{"formula": "Ga₆ZrMg", "sg": "Cm, monoclinic", "xc": "r2SCAN meta-GGA", "enthalpy of formation [eV atom⁻¹]": -0.25}
{"formula": "Ni₂PtTa", "sg": "P4/mmm, tetragonal", "xc": "OFR2", "enthalpy of formation [eV atom⁻¹]": -0.37}
{"formula": "In3Ga2N2As3", "sg": "Cm", "xc": "MACE-MPA-0 (machine-learned potential)", "enthalpy of formation [eV atom⁻¹]": -0.08}
{"formula": "MgLaLuO4", "sg": "Aem2", "xc": "MACE-MPA-0 (machine-learned potential)", "enthalpy of formation [eV atom⁻¹]": -3.33}
{"formula": "Mo4Te5S3", "sg": "Cm", "xc": "HSE06 hybrid DFT", "remark": "doubtful: it includes the strain energy of another functional's geometry", "enthalpy of formation [eV atom⁻¹]": -0.53}
{"formula": "Au₃Mo₄O₁₂", "sg": "Im3̄, cubic", "xc": "DFT (PBEsol)", "enthalpy of formation [eV atom⁻¹]": -1.34}
{"formula": "Nb₂N (diniobium nitride)", "sg": "I4₁/amd, tetragonal", "xc": "DFT (PBEsol)", "enthalpy of formation [eV atom⁻¹]": -1.00, "observed": "Nb2N (phase not stated): formation enthalpy = -248.6 kJ/mol (298 K)"}
{"formula": "Hf₂TiWVN₅", "sg": "Imm2, orthorhombic", "xc": "DFT (PBEsol)", "enthalpy of formation [eV atom⁻¹]": -1.42}
{"formula": "Ga₂GeTe₄", "sg": "I4̄m2, tetragonal", "xc": "r2SCAN meta-GGA", "enthalpy of formation [eV atom⁻¹]": -0.06}
{"formula": "Al₂Cu₃Co₃", "sg": "Amm2, orthorhombic", "xc": "vdW-DF2", "remark": "doubtful: it includes the strain energy of another functional's geometry", "enthalpy of formation [eV atom⁻¹]": -0.07}
{"formula": "GaSb₃P₃As", "sg": "Pm, monoclinic", "xc": "r2SCAN meta-GGA", "remark": "doubtful: it relaxed to a cell whose proportions differ from the given one's by over 8%", "enthalpy of formation [eV atom⁻¹]": 0.05}
{"formula": "K3GaF6", "sg": "I4/m", "xc": "r2SCAN meta-GGA", "enthalpy of formation [eV atom⁻¹]": -3.06}
{"formula": "Hg₂SiTe₄", "sg": "Aem2, orthorhombic", "xc": "PET-MAD-S 1.6 (machine-learned potential)", "enthalpy of formation [eV atom⁻¹]": -0.11}
{"formula": "AlMnB", "sg": "C2/m, monoclinic", "xc": "r2SCAN+rVV10", "remark": "doubtful: it includes the strain energy of another functional's geometry", "enthalpy of formation [eV atom⁻¹]": -0.22}
{"formula": "TaPt₂S₆", "sg": "C2/m, monoclinic", "xc": "rVV10", "enthalpy of formation [eV atom⁻¹]": -0.61}
{"formula": "TlHf₂N", "sg": "R3m, rhombohedral", "xc": "r2SCAN meta-GGA", "enthalpy of formation [eV atom⁻¹]": -1.04}